With PBEsol+U, we obtain for the PuCaO4 (11-20) surface (space group R-3m, no. 166) (d_slab = 3.8 Å) a conduction band minimum below the vacuum level of 3.98 eV.

Calculations on the (100) surface of Zr2Ni2Sn (space group P42/mnm) (14.0 Å film) with r2SCAN+rVV10 (remark: doubtful: it includes the strain energy of another functional's geometry) yield a surface energy of 2.24 J/m^2.

Calculations on a neutral N interstitial in Ca2PtNi3 (space group R-3m) (24-atom cell) with PBEsol yield an electronic density of states near the Fermi level (within about 0.4 eV) of 0.655 states/eV per atom.

Calculations on Mn substituting for Pd (next to 1 Bi, 7 Pd and 3 Se) in Pd4BiSe (space group C2/m) (1 in 16) with PBEsol yield an electronic density of states near the Fermi level (within about 0.4 eV) of 0.501 states/eV per atom, a degree of spin polarisation around E_F of -3.95 %, a net μ_spin per cell of 3.711 Bohr magnetons and a largest atomic spin magnetic moment of 3.662 Bohr magnetons.

With r2SCAN, we obtain for Al2Ga4PSb3As2 (space group P1, no. 1) an average volume per atom of 25.3 Å3/atom.

With PBEsol, we obtain for the Ag5Au7 (010) surface (space group C2/m, no. 12) (d_slab = 13.0 Å) a surface energy of 1.24 J/m^2.

With r2SCAN, we obtain for AuW3 (space group Pm-3n, no. 223) an electronic density of states near the Fermi level (within about 0.4 eV) of 0.662 states/eV per atom.

Calculations on Si substituting for As in Pt5NiAs (space group Pmmm) (1 in 4) with HSE06 yield an electronic density of states near the Fermi level (within about 0.4 eV) of 0.360 states/eV per atom, a net μ_spin per cell of 0.000 Bohr magnetons and a largest atomic spin magnetic moment of 1.615 Bohr magnetons.

Calculations on Sr substituting for Ba in BaPtZn (space group P63/mmc) (1 in 8) with r2SCAN+SOC yield a substitution energy E_sub of -0.07 eV.

Calculations on a platinum substitutional on nickel in Ni2Co3Fe3 (space group R-3m, no. 166) (25% Pt doping) with r2SCAN (remark: doubtful: two programs disagree under PBEsol) yield a unit-cell parameter c of 48.51 Å.

With PBEsol, we obtain for the (110) surface of MoMnFeGa (space group F-43m) (4.1 Å film) a surface energy of 2.41 J/m^2.

Calculations on a neutral S vacancy (site 1 of 2) in In3TeSeS (space group P3m1) (36-atom cell) with GW (G0W0@r2SCAN) yield a theoretical widest band gap in the vicinity of the Fermi level of 0.785 eV and a theoretical E_LUMO − E_HOMO of 0.785 eV.